crystal & symmetry & system & method & calculated gap between filled and empty levels [eV] \\
\hline
Al$_2$CTe & No. 160 & - & MS2 & 0.044 \\
sodium cuprate(III) & No. 12 & fluorine at the oxygen position ($\mathrm{F_{O}}$), 8.33% F substitution & PBE+U & 0.027 \\